r2SCAN, with faces that a learned potential relaxed and DFT didn't run on tetragonal SCBO in #121 finished: formation energy of a 5 nm particle, from slabs that a learned potential relaxed and DFT didn't = -2.028 eV per atom
r2SCAN+rVV10, with faces that a learned potential relaxed and DFT didn't run on wurtzite ZnSe in P63mc finished: formation energy of a 5 nm particle, from slabs that a learned potential relaxed and DFT didn't = -0.715 eV per atom
r2SCAN, with faces that a learned potential relaxed and DFT didn't run on trigonal BaHf6Ta2Sb4S24 in #162 finished: formation energy of a 5 nm particle, from slabs that a learned potential relaxed and DFT didn't = -1.187 eV per atom
r2SCAN, with faces that a learned potential relaxed and DFT didn't run on tetragonal Ba3CrO5 in #140, face: (0 0 1) finished: formation energy of a 5 nm particle, from slabs that a learned potential relaxed and DFT didn't = -2.669 eV per atom
r2SCAN, with faces that a learned potential relaxed and DFT didn't run on tetragonal Nb5Ge3 in #140, face: (0 0 1) finished: formation energy of a 5 nm particle, from slabs that a learned potential relaxed and DFT didn't = -0.233 eV per atom
r2SCAN, with faces that a learned potential relaxed and DFT didn't run on KCr6Te8 in P-3 finished: formation energy of a 5 nm particle, from slabs that a learned potential relaxed and DFT didn't = -0.403 eV per atom
r2SCAN, with faces that a learned potential relaxed and DFT didn't run on tetragonal Fe4SiSb2 in #140 finished: formation energy of a 5 nm particle, from slabs that a learned potential relaxed and DFT didn't = 0.229 eV per atom
r2SCAN, with faces that a learned potential relaxed and DFT didn't run on rhombohedral LiTaO2 in #166 finished: formation energy of a 5 nm particle, from slabs that a learned potential relaxed and DFT didn't = -2.415 eV per atom
r2SCAN+U, with faces that a learned potential relaxed and DFT didn't run on cubic Ni2SnO4 in #227 finished: formation energy of a 5 nm particle, from slabs that a learned potential relaxed and DFT didn't = -1.335 eV per atom